DFT results

Q: What does LC-ωPBE-D3(BJ)/SMD//B3LYP-D4 give for the aqueous cleavage of the Si-Si bond of Si(OH)-Si across the dimer of a nine-atom cage cut from Si(100) and capped with H (a cluster model of silicon) by HF (3 further explicit waters, etchant at 1 mol/L, associative path) (remark: this method missed its lab check)?
A: The Gibbs energy of the reactant complex relative to the separated reactants (25 °C) is 18.3 kJ/mol, the Gibbs energy of the first intermediate relative to the separated reactants (adduct, 25 °C) is 60.3 kJ/mol, the Gibbs energy of the second transition state relative to the separated reactants (Si-Si breaks, 25 °C) is 77.4 kJ/mol, the Gibbs energy of the second intermediate relative to the separated reactants (with the bond broken and a new group on the center, 25 °C) is 66.8 kJ/mol, the Gibbs energy of the third transition state relative to the separated reactants (2 H transfers, 25 °C) is 62.7 kJ/mol and the Gibbs energy of the product complex relative to the separated reactants (25 °C) is -73.4 kJ/mol.

Q: What does PBE0-D3(BJ)/SMD//B3LYP-D4 give for Si(OSiH3)3–OH + H2O (aqueous Si–O cleavage assisted by H3PO4, SiO2 cluster model) (3 further explicit waters, etchant at 1 mol/L, associative path) (remark: this method missed its lab check)?
A: The Gibbs energy of the reactant complex relative to the separated reactants (25 °C) is 9.4 kJ/mol, the Gibbs energy of the first transition state relative to the separated reactants (Si-O forms and 2 H transfers, 25 °C) is 72.9 kJ/mol, the Gibbs energy of the intermediate relative to the separated reactants (adduct, 25 °C) is 69.0 kJ/mol, the Gibbs energy of the second transition state relative to the separated reactants (Si-O breaks, 25 °C) is 72.2 kJ/mol and the Gibbs energy of the product complex relative to the separated reactants (25 °C) is 15.9 kJ/mol.

Q: What does r2SCAN+rVV10//rev-vdW-DF2 give for Cl elimination from adsorbed cyclo[CH(SiCl3)CHCHCHCH] to adsorbed cyclo[CH(SiCl2)CHCHCHCH] plus adsorbed Cl on the Si-terminated TaSi2(10-12) surface (remark: not checked against measurements)?
A: The reaction energy (each species adsorbed separately) is -0.95 eV.

Task: estimate the LC-ωPBE-D3(BJ)/SMD//B3LYP-D4 result for the aqueous cleavage of the Si-O bond of Si(OSi(OH)3)2F-OSi(OH)3 (a cluster model of SiO2) by HF with H3O⁺ (3 further explicit waters, etchant at 1 mol/L, its parts already together, associative path) (remark: this method missed its lab check).
Answer: Gibbs energy barrier at 25 °C (largest rise from the reactants or any minimum reached first) 71.6 kJ/mol and log10 of the Eyring rate per bond in s⁻¹ (25 °C, 1 mol/L of preassociated etchant) 0.2